First-principles data

formula & space group & case & theory & result \\
\hline
Ge$_{2}$As$_{2}$Te$_{5}$ & P-3m1, #164 & (0001) plane strained biaxially by +1.6% & LDA & energy difference ΔE with respect to the unstrained lattice 3.732 meV atom⁻¹; mean in-plane normal stress in the tension-positive convention 1.522 GPa \\
Cs$_{2}$VMo$_{3}$O$_{12}$ & C2, #5 & - & PBE+U & maximum spin magnetic moment on a single atom 0.980 μB \\
Mn$_{2}$AsCl & P-6m2, #187 & - & LDA & effective mass of electrons 2.21 m₀ \\
cubic cesium lead bromide & Pm-3m, #221 & - & HSE06@PBE & calculated minimum vertical band gap 2.256 eV \\